* HfF$_4$ (100), reaction Hf(OCH3)2* + F* + Si(CH3)3(OCH3)(g) → Hf(OCH3)3* + SiF(CH3)3(g) at a top Hf atom (originally bonded to 6 F), surface unit cell of 1.52 nm²: RPBE//r²SCAN+rVV10 (remark: not checked against measurements; a state may be metastable) ligand-uptake reaction energy 0.32 eV
* fluorinated ($\bar{1}$11) surface of monoclinic ZrO$_2$ with 18.0 F atoms per nm², reaction ZrI2* + F* + HI(g) → ZrI3* + HF(g) at a top Zr atom (originally bonded to already come out onto the surface, 6.4 Å from its site, and has 6 F), rebuilt surface, 1.33 nm² simulation cell: HSE06-D3(BJ)//r²SCAN+rVV10 (remark: not checked against measurements; a state may be metastable; the surface has many rebuilt forms, and lower ones may exist; the surface is metastable, as it has a lower form) ligand-uptake reaction energy 0.13 eV
* bare amorphous HfO2, reaction Hf* + CF3COOH(g) → Hf(CF3COO)* + H* (on O) at a top Hf atom (originally bonded to 5 O), 1.19 nm² cell: ωB97M-V//r²SCAN+rVV10 (remark: not checked against measurements; one patch of a glass that a learned potential made) ligand-uptake reaction energy -3.07 eV
* α-AlF$_3$(01$\bar{1}$2) (CN = 5 site), reaction Al(CH3)* + F* + CH4(g) → Al(CH3)2* + HF(g) at a top Al atom (originally bonded to 5 F), surface unit cell of 1.92 nm²: HSE06-D3(BJ)//r²SCAN+rVV10 (remark: not checked against measurements; a state may be metastable) ligand-uptake reaction energy 3.01 eV
* HfF$_4$ in the amorphous phase, reaction HfI3* + F* + HI(g) → HfI4* + HF(g) at a top Hf atom (originally bonded to 6 F), surface unit cell of 1.39 nm²: rev-vdW-DF2//r²SCAN+rVV10 (remark: not checked against measurements; a state may be metastable; one site of one small amorphous model) ligand-uptake reaction energy 1.02 eV
* hexagonal La$_2$O$_3$(0001) with no adsorbed species, reaction La* + HCOOH(g) → La(HCOO)* + H* (on O) at a top La atom (originally bonded to 6 O), surface unit cell of 1.20 nm²: rev-vdW-DF2//r²SCAN+rVV10 (remark: not checked against measurements) ligand-uptake reaction energy -1.69 eV
* (01$\bar{1}$2) GaF$_3$ at the fivefold site, reaction Ga(HCOO)2* + F* + HCOOH(g) → Ga(HCOO)3* + HF(g) at a top Ga atom (originally bonded to 5 F), surface unit cell of 2.01 nm²: r²SCAN+rVV10 (remark: not checked against measurements; a state may be metastable) ligand-uptake reaction energy 0.29 eV
* clean Y$_2$O$_3$(111) surface of the bixbyite phase, reaction YCl3* + NH3(g) → YCl3(NH3)* at a top Y atom (originally bonded to 5 O), surface unit cell of 1.94 nm²: rev-vdW-DF2//r²SCAN+rVV10 (remark: not checked against measurements; a state may be metastable) ligand-uptake reaction energy -0.03 eV